DFT results

crystal  system  theory  remark  result
GaN (wurtzite), Mg content 33.3% and Nb content 16.7% of cation sites  fully relaxed, single Ga24Mg16Nb8N48 SQS  HSE06 on r2SCAN+rVV10 geometries  this method missed its lab check  calculated band gap (counting any defect levels) 2.3 eV
gaseous ZnEt(OSiH3)⁻  doublet, anion of: ethyl(siloxo)zinc  ωB97X-D3(BJ)  -  centre-to-ligand Zn–C distance 2.042 angstrom; Zn–O distance 1.936 angstrom; C-Zn-O bond angle 116 degrees
[Co(NH3)2(H2O)4]2+ = [Co(NH3)2(OH)(H2O)3]+ + H+ (aqueous)  -  r2SCAN-D4/SMD//B3LYP-D4 with no outer waters and a literature proton hydration energy  the same calculation in ωB97M-V/SMD missed its lab check; the method's mean absolute error on like measurements is 4.0 log units  pKa (25 °C) 10.1
amorphous Si3N4 with 4.3 NH2 and 4.3 NH per 100 Å² of surface  reaction Hhfac → hfac* + H* (by O-H scission, opening one of the surface's Si-N bonds; Hhfac = hexafluoroacetylacetone (enol)), A = 1.16 nm² per cell  ωB97M-V//r2SCAN+rVV10  r2SCAN+rVV10 missed its lab check on barriers; its edge-sharing tetrahedra may be unusually reactive; one patch of a glass that a learned potential made; the slab has a lower form  reaction barrier from the adsorbed state 0.19 eV; energy of the transition state with respect to the separated reactants -0.68 eV; largest on-path barrier, referenced to a local minimum along the path 0.41 eV
bare Ru(0001) surface  reaction [C6H15O3Si]* + MoO2Cl2 → Cl* + [C6H15O3Si]MoO2Cl* at a full inhibitor layer of trimethoxy(propyl)silane (bound by Si(nPr)(OMe)3 → SiC6H15O3* + ½ H2; 1.9 per nm²), cell footprint 1.57 nm², gas pressure set to 10 Pa  transition-state theory on r2SCAN+rVV10  not checked against measurements; from a constrained structure, not a true saddle; the adsorbed precursor is ionized, so this holds only at about one per cell; the top may be a constrained point on the way into the layer; with estimated vibrations  log10 of the attempt frequency for reaction from the adsorbed state in s⁻¹ at 400 °C 12.6; common logarithm of the forward reaction rate coefficient (per second, from the adsorbed state) at 400 °C 8.3
C2H5_ads → C2H4_ads + H_ads on silicon-terminated TiSi2(111) with the C54 structure  -  optB88-vdW//rev-vdW-DF2  not checked against measurements  reaction energy with each species adsorbed separately 0.43 eV
α-cristobalite SiO2(101) at a single-silanol coverage of 4.9 groups/nm²  etch step (*O)3Ti(OH) + HF(g) + H2O(g) → (*O)3TiF + H2O(g) + H2O(g) (HF replacing OH, with H2O as the proton's relay; Ti in place of the reacting Si atom), simulation cell of 1.63 nm²  r2SCAN+rVV10  -  pre-reaction highest occupied energy level of the slab with respect to vacuum -8.31 eV; position of the slab's lowest empty level prior to reaction, with the vacuum level set to zero -3.31 eV; slab HOMO energy vs. vacuum after reaction, with any gas-phase product removed -8.26 eV; lowest unoccupied eigenvalue of the reacted slab, referenced to the vacuum level, with no gas-phase products present -3.30 eV
bare W(110) vs. a-SiO2 (4.1 OH/nm²)  initial uptake of dichlorobis(cyclopentadienyl)hafnium after the inhibitor acetic acid (100 Pa; a full layer wherever it stays), p_precursor = 10 Pa  transition-state theory on optB88-vdW//r2SCAN+rVV10 (no better than guessing on published processes)  r2SCAN+rVV10 missed its lab check on sticking probabilities; first steps on ideal surfaces, not a film's selectivity; one patch of a glass that a learned potential made; the limits are for a further step that takes 1 s or no time; the reference surface relaxed to a lower form; the slab has a lower form; this approach missed its lab check on selectivity; uptake on SiO2 is rough; uptake on W(110) may be too low  lower limit of log10 of the uptake-rate ratio W(110)/SiO2 at 150 °C -44.1; upper limit of log10 of the uptake rate on W(110) over that on SiO2 at 150 °C -38.2
gaseous pentamethoxotantalum (Ta(OMe)5)  Ta atom (bonded to 5 O), one molecule in free space  PBEsol ΔSCF on r2SCAN+rVV10 geometries  its lab check passed, but lacked some of these elements; less sure for a transition metal in a compound  Ta 4f7/2 chemical shift referenced to the tantalum atom bonded to 5 Cl in the free TaCl5 molecule -2.40 eV
slab model of the orthorhombic Pca21 HfO2 (001) surface (free-standing, 6 cation layers)  polar axis c, each side gains 2 NH3 for every 26 Å² cell, face names follow the film's polarization when cut  one-shot HSE06 on r2SCAN+rVV10 orbitals and geometries  not checked against measurements; the film left that phase as it relaxed, and what it became depends on the search; sensitive to the arrangement of H; the k-mesh can miss a band edge  ionization energy at the positive polar face 5.08 eV; IP (P⁻ surface) 5.07 eV
reaction step from Zn(C2H5)* and WF6* to Zn(C2H5)F* and WF5* on the W(110) facet  -  optB88-vdW//rev-vdW-DF2  this method puts whole depositions too far uphill; an adsorbed state has a lower form, perhaps behind a barrier; an adsorbate has partly split  reaction energy with each species adsorbed separately -1.70 eV
HfO2 (polar orthorhombic Pca2₁) doped with Co on 9.38% of the cation sublattice and charge-balanced by vacancies on 4.69% of O sites  fully relaxed, single Hf29Co3O61 SQS  LDA  not checked against measurements  a 5.141 angstrom; cell length b 4.970 angstrom; unit-cell dimension along the c axis 4.994 angstrom
aqueous cleavage of the Si-O bond of SiF3-OSO2OH (a cluster model of SiO2 in sulfuric acid) by HF2⁻  3 added explicit waters, c(etchant) = 1 mol/L, along the associative path  ωB97M-V/C-PCM//B3LYP-D4  this method missed its lab check  Gibbs free energy of activation ΔG‡ at 25 °C for the greatest climb from the reactants or any previously reached minimum 19.9 kJ/mol; per-bond log10 TST rate (rate in s⁻¹) for 1 M etchant at T = 25 °C 9.3
phosphosilicate glass (PSG) with P:Si = 1:8 (Si32P4O74 model)  one Cl2 molecule, saddle-point configuration at one model cell's migration bottleneck, inside a ring containing 8 Si, 1 P and 9 O, centre 2.17 Å from the nearest atom of the guest-free glass, minimum guest–host distance 2.72 Å (Cl–O)  r2SCAN+rVV10  the glass is a bond-switching model  QTAIM charge of the molecule 0.00 e; guest molecule bond length 1.976 angstrom; greatest distance moved by any atom of the glass 1.14 angstrom; energy cost of deforming the glass 0.95 eV
zircon-type ZrSiO4  Au_Si  HSE06  spin-orbit coupling matters here, and is left out; less sure for a partly filled d or f shell; the host's gap may be too narrow  (0/+) defect level above the top of the valence band 1.11 eV; (0/+) defect level below the bottom of the conduction band 5.34 eV; (-/0) defect level above the top of the valence band 1.93 eV; (-/0) defect level below the bottom of the conduction band 4.52 eV; (2-/-) defect level above the top of the valence band 3.43 eV; (2-/-) defect level below the bottom of the conduction band 3.02 eV
fully passivated Si(100)-2×1 with one NH2 on each dimer atom along one side of the row and one H on each along the other  band of the bend of SiH bonded to three Si (4 modes per cell) at the reacting site after the step N-H* + MoO2Cl2 → N-MoO2Cl* + HCl, in-plane cell area of 1.2 nm²  PBEsol  not checked against measurements; the product may have lower forms  IIR per cell (E ⊥ surface) 1.6 km/mol
Ti-alloyed polar Pca2₁ HfO2 with Ti on 6.25% of cation sites  (001) growth plane, -2% biaxial strain, disorder represented by a single quasi-random Hf30Ti2O64 supercell  r2SCAN+rVV10  not checked against measurements  average low-frequency dielectric constant at constant strain 21.0; out-of-plane static dielectric constant at fixed strain 21.9; mean optical dielectric constant 4.89; static dielectric constant along the long a axis at fixed strain 18.8; strain-clamped static dielectric constant εbb 22.3; εcc(0) at fixed strain, c being the polar axis 21.9
IrO(EtCp) adsorbed on Ir(211)  -  RPBE//rev-vdW-DF2  the same calculation in rev-vdW-DF2 missed its lab check  formation energy relative to Ir(s), CH4(g), H2O(g) and H2(g) 8.01 eV
monoclinic (P21/c) ZrO2 with In on 6.25% of the cation sites and compensating vacancies on 1.56% of the O sites  clamped to the polar phase's (001) plane at +2% biaxial strain, in its own lowest orientation, one quasi-random Zr30In2O63 cell  PBEsol  not checked against measurements  average low-frequency dielectric constant at constant strain 20.2; clamped static ε⊥ with the long axis and the twofold axis in-plane 22.8; mean optical dielectric constant 5.23; lowest principal static κ at fixed strain 17.0; intermediate principal static dielectric constant at constant strain 20.8; largest principal static dielectric constant at fixed strain 22.8
free-standing fluorite-type CeO2 (Fm-3m) nanosheet with (110) faces and 4 cation layers  clean slab  r2SCAN+rVV10  this method missed its lab check  expansion (+) or contraction (−) of the 1–2 cation layer spacing relative to bulk (numbering starts at the outermost layer, both faces averaged) -16.6 %; expansion (+) or contraction (−) of the 2–3 cation layer spacing relative to bulk (numbering starts at the outermost layer, both faces averaged) 13.6 %
gaseous AlMe2⁻  anion of: dimethylaluminium  ωB97M-V//ωB97X-D3(BJ)  -  2S+1 (ground state) 1
third transition state in the aqueous cleavage of the Ge-Cl bond of Ge(OH)3-Cl by water  3 further explicit waters, in pure water, associative path; at this point: Ge-Cl breaks  B3LYP-D4/C-PCM  -  Ge–Cl distance to the leaving group 2.775 angstrom; magnitude of the imaginary vibrational frequency 71 1/cm
the gas-phase dissociation LuOF⁻ → LuO⁻ + F  -  ωB97M-V//ωB97X-D3(BJ)  not checked against measurements  dissociation energy at 0 K 5.58 eV
aqueous cleavage of the Si-O bond of Si(CH3)3-OSi(OH)3 (a cluster model of a silylated oxide or low-k film) by HF with H3O⁺  microsolvated by 3 additional H2O, c(preassociated etchant) = 1 mol/L, direct path without an adduct  ωB97M-V/SMD//B3LYP-D4  this method missed its lab check  contribution of the gas-phase electronic energy to Δ‡G at T = 25 °C -38.0 kJ/mol; continuum solvation term of the activation Gibbs energy ΔG‡ at 25 °C 60.4 kJ/mol; ZPE correction to the activation free energy at 25 °C 10.8 kJ/mol; ΔH_therm contribution to ΔG‡(25 °C) -0.6 kJ/mol; entropic contribution (−TΔS‡) to the Gibbs free energy of activation at 25 °C 58.2 kJ/mol